With rev-vdW-DF2//r2SCAN+rVV10, we obtain for tricarbonyl(cycloheptatriene)molybdenum adsorbed on a full inhibitor layer of pyridine (bound by pyridine → C5H4N* + ½ H2; 4.6 per nm²), less one molecule per cell, on pristine Mo(110) (surface cell area 1.54 nm²) (remark: not checked against measurements) an energy change on adsorption of the intact molecule (negative if bound) of -0.67 eV. Calculations on the first transition state in the aqueous cleavage of the Si-O bond of SiH2(OSiH3)-OSiH3 (a cluster model of hydrogen silsesquioxane) by water (helped by H3PO4) (3 further explicit waters, etchant at 1 mol/L, associative path; at this point: Si-O forms and 3 H transfers) with B3LYP-D4/C-PCM yield a Si-O bond distance (bond to the leaving group) of 1.847 angstrom, an imaginary-mode frequency ν<sub>i</sub> (magnitude) of 360 cm⁻¹, a Si···O distance for the bond being formed of 1.825 angstrom and a forming bond–leaving group bond angle of 176 deg. Calculations on the gas-phase dissociative electron attachment e⁻ + BMe(OH)2 → B(OH)2 + CH3⁻ with r2SCAN-D4//ωB97X-D3(BJ) (remark: not checked against measurements) yield a minimum energy thermochemically required for the reaction at 0 K of 4.28 eV. With PBEsol on rescaled r2SCAN geometries, we obtain for one hydrogen atom introduced into the amorphous Pd<sub>78</sub>Cu<sub>6</sub>Si<sub>16</sub> structure (in one cell, at the highest saddle of the easiest endless path, with nearby atoms Cu 1.67, Pd 1.70, Pd 1.76 Å away, without zero-point energy) (remark: the same calculation in r2SCAN missed its lab check on diffusion barriers; for H in metallic glasses such barriers are mostly above the measured ones; a learned potential made the glass) an E<sub>a</sub>,perm (per atom, vs. H<sub>2</sub> gas) of -0.04 eV and an E<sub>a</sub>,diff of 0.37 eV.